DFT results

| crystal | system | method | remark | result |
|---|---|---|---|---|
| reaction cyclo[CCHCHCHCHCH]* → CHCHCHCHCHC* on Si-terminated C49-TiSi2(021) (axes a < c < b) | - | rev-vdW-DF2 | not checked against measurements | energy of reaction with all species adsorbed separately 0.36 eV |
| amorphous InGaZnO4 quenched at 3 K/ps | In atom (bonded to 7 O; 3.68 Å from the defect) at interstitial H (charge -1; as H on metal; nearest metals Zn at 1.8 Å, Zn at 2.0 Å, Ga at 2.0 Å, Ga at 2.8 Å and Zn at 3.1 Å) | HSE06 on r2SCAN geometries | such values missed their lab check, which had only other elements; a learned potential made the glass; usually not the lowest form at this charge | ¹¹⁵In NQCC (C_Q) 162 MHz |